Calculated properties

| formula | functional | result |
|---|---|---|
| adsorbed CH3CH2C on Ir(211) | rev-vdW-DF2 | net atoms-in-molecules (AIM) charge of the adsorbate -0.25 e; ΔΦ_ads at an area of 1.09 nm² per adsorbate -0.43 eV; highest harmonic wavenumber of the adsorbate 3017 cm^-1 |
| gaseous Ag(OtBu) | ωB97M-V//PBE0-D3(BJ) | spin multiplicity of the ground state 1 |